First-principles data

| Formula | Case | Theory | Remark | Three-dimensional diffusion barrier [eV] |
|---|---|---|---|---|
| corundum Al2O3 | migration of the arsenic interstitial, q = -1 | HSE06 | this method missed its lab check | 1.23 |
| 3C-SiC | migration of the phosphorus interstitial, q = +3 | CCSD(T) embedded in RPA+ | In r2SCAN a form with the displaced host atom further from the guest, or the host further rearranged, lies up to 0.5 eV below the lowest compact form; this method missed its lab check | 1.81 |